As2B3Sb (space group P3m1) by PBEsol → mean atomic volume 15.1 Å³ per atom